Computed values

At the r²SCAN+rVV10 level, PtSe4Sn (space group #10) (+1% biaxial strain in the (100) plane, other dimensions held) shows a theoretical band gap of 0.46 eV.
According to HSEsol, CoLi2Mn3O8 (space group #160) (+1% biaxial strain in the (0001) plane) has a highest spin moment of any atom of 2.969 μ_B.